* GaAs (gallium monoarsenide) (F4̄3m), C substituting for Ga at the Ga core of an intrinsic (vacancy-type) Frank partial, b = 1/3⟨111⟩, ξ = ⟨110⟩, SF plane (111), best core geometry from the search, supercell length 16.0 Å per defect along the line: r2SCAN distance from C to its nearest atom (in the bulk, charge +1) 2.11 Å, Löwdin charge of C (in the bulk, charge +1) -0.46 e